{"formula": "Ru2Y3", "sg": "I4/mmm", "xc": "r2SCAN+rVV10", "states at the Fermi level [per eV per atom]": 0.44}
{"formula": "Ba3MgGa2", "sg": "P21/c", "xc": "r2SCAN meta-GGA", "states at the Fermi level [per eV per atom]": 0.61}